Calculated properties

Calculations on sodium tin hydride (NaSnH) (space group P2_1/m) with HSE12 yield a calculated Eg of 0.47 eV.